Simulation summary

Compound, Space group, Functional, Result
BaCaSbI, R-3m, r²SCAN+rVV10, ab-plane effective electron mass 0.59 m0; electron effective mass along c 0.69 m0
C20H14Co, "P-1, triclinic", r²SCAN+rVV10, effective mass of electrons along the crystallographic a axis 1.1 m0; effective mass of electrons at an angle of 5° to [01−1] 32 m0
Sr2AgO2Cl, R-3m, DFT (r2SCAN), ab-plane effective electron mass 0.96 m0; electron effective mass along c 0.50 m0
CsTl2SbCl6, "R3, rhombohedral", r²SCAN+rVV10, ab-plane effective electron mass 2.0 m0; electron effective mass along c 1.4 m0
Na5TlSn3, "P21/c, monoclinic", DFT (r2SCAN), electron effective mass at 23° from the normal to the bc plane 0.21 m0; me* along b 0.51 m0; effective mass of electrons at an angle of 4° to [10−1] 0.71 m0
Ba8P4OF2, "I4/mmm, tetragonal", r²SCAN+rVV10, ab-plane effective electron mass 0.39 m0
CsNa2GaF6, "R3, rhombohedral", DFT (r2SCAN), ab-plane effective electron mass 0.57 m0; electron effective mass along c 0.53 m0
Na2BePH, P21/m, DFT (r2SCAN), me* along b 0.33 m0; electron effective mass along c 0.33 m0; me* (⊥ bc) 17 m0
Cs4Rb2Zn2O5, "C2/m, monoclinic", DFT (r2SCAN), effective mass of electrons at an angle of 4° to [101] 0.36 m0; me* along b 0.40 m0; effective mass of electrons at an angle of 3° to [10−1] 0.48 m0
Sr4ScV3O12, "I4/mmm, tetragonal", r²SCAN+U, ab-plane effective electron mass 0.53 m0; electron effective mass along c 9.9 m0
C24H16Cl4Cu2FeN8, "P-1, triclinic", r²SCAN+rVV10, effective mass of electrons at an angle of 22° to [1−1−1] 2.9 m0; effective mass of electrons at an angle of 18° to [110] 8.9 m0; effective mass of electrons at an angle of 19° to [1−11] 12 m0
CsYCoS3, "Cmcm, orthorhombic", r²SCAN+rVV10, electron effective mass along c 1.7 m0; effective mass of electrons along the crystallographic a axis 3.3 m0